Computed values

3C-CSi / GFN1-xTB (tight binding) / relative energy vs. the R3m polymorph -12.22 meV per atom